Simulation summary

compound & symmetry & functional & result \\
\hline
ZrS$_{3}$ & P2$_{1}$/m, No. 11 & PBE+D3(BJ) & avg. distance from Zr to its 8 NNs 2.625 Å \\
Hf$_{2}$ZrSnTi$_{4}$O$_{16}$ & C2, No. 5 & PBE & avg. distance from Zr to its 8 NNs 2.224 Å; avg. distance from Sn to its 8 NNs 2.227 Å \\